Computed values

compound & symmetry & system & theory & remark & result \\
\hline
tetragonal Mo$_2$B & I4/mcm & biaxially strained by +1.5% in the (100) plane & MACE-MPA-0 (machine-learned potential) & - & strain energy 7.981 meV/atom; average in-plane normal stress (+ tensile, − compressive) 6.908 GPa \\
Ti$_5$RuFe$_4$ & P4/mmm & ε = +2.4% along [110], all other strain components zero & PBEsol & - & theoretical E$_{gap}$ 0.00 eV \\
wurtzite HgSe & P6$_3$mc & - & PET-OMat-S (machine-learned potential) & - & ΔE relative to the B1 phase -149.8 meV/atom \\
C30H36Br2N2O4 & P-1 & at 0.5 GPa & rVV10 & doubtful: the cell isn't fully relaxed & hole eff. mass (directional harmonic avg.) 3.014 m0 \\
BaBF5 & Pmn21 & +1.5% biaxial strain in the (001) plane & r²SCAN & - & strain energy 1.069 meV/atom; average in-plane normal stress (+ tensile, − compressive) 1.351 GPa \\
NaHSe & Cc & - & B3PW91 & - & theoretical minimum direct energy gap 4.109 eV; median optical transition energy 8.330 eV \\
Al$_4$As$_3$N & Pm$\bar{3}$m & - & PBEsol & - & density of states N(E) averaged over approximately E$_F$ ± 0.2 eV 0.413 states/eV per atom \\
NaCl-type CrC & - & - & PBEsol & - & total magnetic moment per atom 0.40 Bohr magnetons per atom \\